1. Y2FeNpO8 [Cmmm, No. 65]: HSE06 sizes of the largest moments within atomic spheres (Fe) 3.93 μB, sizes of the largest moments within atomic spheres (O) 0.14 μB